{"formula": "Ta₂WZrSi₄", "sg": "Pmm2", "xc": "r²SCAN", "DOS near EF (about ±0.2 eV) [states/eV per atom]": 0.370}
{"formula": "Sc₂YAlO₆", "sg": "R3", "xc": "MACE-MPA-0+D3(BJ) (machine-learned potential)", "E_form [eV/atom]": -3.56}
{"formula": "Ruddlesden–Popper Li₂SrNb₂O₇", "sg": "I4/mmm", "case": "+1% [001] uniaxial strain", "xc": "LDA", "electron band mass [m_e]": 0.40}
{"formula": "TaMo₃", "sg": "Cmmm", "xc": "WC", "computed VBM–CBM gap [eV]": 0.00}
{"formula": "VPtNi", "sg": "Imm2", "case": "(010) biaxial strain, ε = -1.2%", "xc": "GGA-PBE", "DOS near EF (about ±0.2 eV) [states/eV per atom]": 0.816, "average Fermi velocity [10⁵ m/s]": 3.645, "elastic strain energy [meV atom⁻¹]": 2.830, "⟨σ∥⟩ (tension positive) [GPa]": -3.052}
{"formula": "PdNi₇Ge₄Si₄", "sg": "Pm", "case": "-0.8% [001] uniaxial strain", "xc": "r²SCAN", "longest Si–neighbour distance in the first coordination sphere [Å]": 2.843, "mean strain normal to the load axis [%]": 0.271}
{"formula": "MoSiC2", "sg": "P63mc", "case": "-2% biaxial strain in the (0001) plane", "xc": "MACE-MPA-0 (machine-learned potential)", "cell volume per atom [A^3/atom]": 11.4}
{"formula": "HfZr₂TiO₈", "sg": "I4̄", "xc": "WC", "cell volume per atom [A^3/atom]": 10.9}
{"formula": "SrCd₂As₂", "sg": "P3̄m1", "xc": "GGA-PBE", "cell volume per atom [A^3/atom]": 26.8}
{"formula": "SnSi₃O₈", "sg": "C2/m", "xc": "GGA-PBE", "cell volume per atom [A^3/atom]": 9.1}
{"formula": "ZrHfO₄", "sg": "P4̄m2", "case": "(001) biaxial strain, ε = +1%", "xc": "PET-MAD-S 1.6 (machine-learned potential)", "elastic strain energy [meV atom⁻¹]": 4.044, "⟨σ∥⟩ (tension positive) [GPa]": 5.701}
{"formula": "AuSbSSe", "sg": "R3m", "case": "at 2 GPa", "xc": "HSE06@PBE", "computed minimum vertical band gap [eV]": 2.034}
{"formula": "GeSi2O6", "sg": "C222", "case": "+0.5% uniaxial strain along [100]", "xc": "rigid-ion Morse (force field)", "cell volume per atom [A^3/atom]": 14.9}
{"formula": "Y₂NiAlO₆", "sg": "P4/mmm", "case": "at 4.5 GPa", "xc": "GGA-PBE", "DOS near EF (about ±0.2 eV) [states/eV per atom]": 0.096, "spin polarization around the Fermi energy [%]": 2.07}
{"formula": "Bi₂SbS₃", "sg": "P3̄m1", "xc": "PET-OMat-S (machine-learned potential)", "c11 [GPa]": 102.1, "c12 [GPa]": 84.79, "c13 [GPa]": 46.85, "c33 [GPa]": 54.35, "c44 [GPa]": 24.43}
{"formula": "LaLuO3", "sg": "Pnma", "case": "+3% uniaxial strain along [010], other dimensions held", "xc": "SevenNet-l3i5 (machine-learned potential)", "elastic strain energy [meV atom⁻¹]": 7.674, "uniaxial stress (tension positive) [GPa]": 5.312}
{"formula": "RbKSn₂O₃", "sg": "R3̄m", "case": "(0001) biaxial strain, ε∥ = +1%, ε⊥ = 0", "xc": "GGA-PBEsol", "lowest zone-center optical phonon frequency (negative if imaginary) [1/cm]": -37.27}
{"formula": "Pb2BiNbO6", "sg": "Pmm2", "case": "at 4 GPa", "xc": "r²SCAN+rVV10", "electron band mass [m_e]": 0.48}
{"formula": "CoNiSi₄", "sg": "C2/m", "case": "(001) biaxial strain, ε∥ = +3%, ε⊥ = 0", "xc": "GFN1-xTB (tight binding)", "elastic strain energy [meV atom⁻¹]": 20.11, "⟨σ∥⟩ (tension positive) [GPa]": 6.644}
{"formula": "orthorhombic perovskite rubidium niobate", "case": "(001) biaxial strain, ε = -1.5%", "xc": "GGA-PBEsol", "remark": "without LO-TO splitting", "highest Γ-point phonon frequency [1/cm]": 608}
{"formula": "FePtAuNi", "sg": "Pmmm", "case": "at 2 GPa", "xc": "GGA-PBE", "longest Ni–neighbour distance in the first coordination sphere [Å]": 2.759, "relative volume change [%]": -1.054}
{"formula": "Co₂Ni₃Si₁₀", "sg": "R3̄m", "case": "(0001) biaxial strain, ε = +0.8%", "xc": "GFN1-xTB (tight binding)", "cell volume per atom [A^3/atom]": 14.5}
{"formula": "rutile germanium(IV) oxide", "sg": "P4₂/mnm", "case": "ε = +1.6% along [100], all other strain components zero", "xc": "GLLB-SC", "mh* (harmonic average over directions) [m_e]": 1.908}
{"formula": "bismuth orthoarsenate", "sg": "I4̄", "xc": "PBE+D3", "remark": "doubtful", "mh* (harmonic average over directions) [m_e]": 6.313}
{"formula": "Ti2GaSeS2", "sg": "C2", "case": "+1.2% uniaxial strain along [010]", "xc": "GGA-PBEsol", "longest Ga–neighbour distance in the first coordination sphere [Å]": 2.675, "mean strain normal to the load axis [%]": -0.327}
{"formula": "LaRhGe3", "sg": "I4mm", "case": "+1.2% biaxial strain in the (110) plane", "xc": "GGA-PBEsol", "DOS near EF (about ±0.2 eV) [states/eV per atom]": 0.323, "elastic strain energy [meV atom⁻¹]": 3.184, "⟨σ∥⟩ (tension positive) [GPa]": 2.186}
{"formula": "HfTaNb₂Si₈", "sg": "Imm2", "xc": "r²SCAN", "remark": "doubtful: it includes the strain energy of another functional's geometry", "E_form [eV/atom]": -0.39}
{"formula": "boron nitride", "sg": "P6̄m2", "case": "(0001) biaxial strain, ε = -1.5%", "xc": "rev-vdW-DF2", "electron band mass [m_e]": 0.81}
{"formula": "Cd2ZnS3", "sg": "C2", "case": "+1% biaxial strain in the (001) plane", "xc": "GGA-PBEsol", "electron band mass [m_e]": 0.13}
{"formula": "RuNi₃CuAl₅", "sg": "P4mm", "xc": "GGA-PBEsol", "DOS near EF (about ±0.2 eV) [states/eV per atom]": 0.329}
{"formula": "VWSSe₃", "sg": "P3m1", "case": "(0001) biaxial strain, ε = +1%", "xc": "PBE+D3(BJ)", "cell volume per atom [A^3/atom]": 19.2}
{"formula": "Gd₃Ge₂Si₃", "sg": "P6̄2c", "xc": "PBE+U", "maximum spin magnetic moment on a single atom [μB]": 6.930}